Calculated properties

With DFT-r2SCAN, we obtain for the 11 O atoms (those within 4 Å of the defect) at an O vacancy (charge 0; the missing O was bonded to 1 In and 3 Ga; nearest metals Ga at 1.4 Å, In at 2.0 Å, Ga at 2.3 Å, Ga at 2.6 Å and Ga at 3.5 Å) in amorphous In-Ga-Zn oxide (In:Ga:Zn = 1:2:1) (remark: not checked against measurements; a learned potential made the glass) an average initial-state O 1s BE shift vs. the same atoms in the defect-free cell of -0.03 eV.

Calculations on the reaction O-GaEt2* + H2O2 → O-GaEt(OEt)* + H2O (oxidant's insertion; following O-H* + GaEt3 → O-GaEt2* + C2H6; the grafted Ga is bonded to one O and one OH of the surface) on OH-terminated α-cristobalite SiO$_{2}$(101) with 4.9 OH nm⁻² as single silanols (A$_{cell}$ = 1.63 nm²) with r2SCAN+rVV10 (remark: the saddle covers only a later part of the step) yield a zero-point correction to the activation barrier (from the start of the path) of -0.14 eV and a ΔE$_{ZPE}$ of the TS, referenced to infinitely separated reactants of 0.01 eV.

Calculations on cubic zinc-blende Zn$_{0.67}$Mg$_{0.33}$O with 4.17% of the cations substituted by Sr (cell and ions relaxed to zero stress, single Zn$_{30}$Mg$_{16}$Sr$_{2}$O$_{48}$ SQS cell) with HSE06 on r2SCAN+rVV10 geometries (remark: not checked against measurements) yield a valence-band-edge shift from the wurtzite phase, referenced to the anions of 0.02 eV and a conduction band minimum relative to that of the wurtzite phase, anion-aligned of -0.10 eV.

With DFT-HSE06, we obtain for missing O atom near the interface of amorphous La$_{2}$O$_{3}$ with amorphous SiO$_{2}$ (z = 1.8 Å into a-La$_{2}$O$_{3}$ (z = 0 at interface 1), bonding neighbors: 4 La) (remark: one site in one model; shallow levels aren't counted; the defect moves or rebonds away from this site; a lower structure may be missing) a most stable defect charge state with the Fermi energy at the amorphous La$_{2}$O$_{3}$ valence-band edge of 2 e and a stable charge state at the CBM of amorphous La$_{2}$O$_{3}$ of 0.00 e.

Calculations on the acid attack by aqueous H$_{3}$O⁺ on Si(OH)$_{3}$-OH that hydrolyzes its Si-O bond (6 extra explicit H2O, [etchant] = 1 M, associative alternative to the lowest pathway found) with ωB97M-V/C-PCM//B3LYP-D4 (remark: this method missed its lab check; probably too high, as the hydronium must stay beside the bond) yield a Gibbs free energy barrier at 25 °C (largest rise from the reactants or any preceding minimum) of 68.1 kJ/mol.

Calculations on an In atom (with a share of the trapped electrons; neighbours O at 2.09, 2.13, 2.30 and 2.39 Å; nearest metal Zn at 2.49 Å; 4.04 Å from the defect) at interstitial H (charge -1; as a hydroxyl; nearest metals In at 2.3 Å, In at 2.5 Å, Zn at 2.5 Å, Zn at 2.6 Å and Zn at 2.7 Å) in a-In–Ga–Zn–O with cation ratio In:Ga:Zn = 2:1:3 with DFT-r2SCAN (remark: such values missed their lab check, which had only other elements; a learned potential made the glass; metals trap two of the electrons, and in HSE06 such forms are almost never as stable as charge +1) yield a C_Q(¹¹⁵In) of -470 MHz and an asymmetry parameter η of the electric field gradient tensor of 0.12.

Calculations on Ga at the Σ17 (530)[001] STGB in bcc Mo (substitutional at the most open Mo site, one solute per 0.87 nm²) with DFT-r2SCAN (remark: this method missed its lab check) yield a solute binding energy relative to a substitutional site in bulk Mo, negative if bound of -0.18 eV.

With DFT-PBEsol, we obtain for polar orthorhombic (Pca21) ZrO$_{2}$ with Sn on 6.25% of the cation sites ((001) thin film, in-plane biaxial strain +2%, one Zr$_{30}$Sn$_{2}$O$_{64}$ quasirandom supercell, homogeneous ferroelectric switching with the path passing through the tetragonal polymorph) (remark: not checked against measurements; the tetragonal structure is no minimum here, so the path may pass by others) a total energy change on polarization reversal with the dopant configuration frozen of 1.8 meV per formula unit and a P$_{s}$ along c (ΔP/2) of 42.9 μC/cm².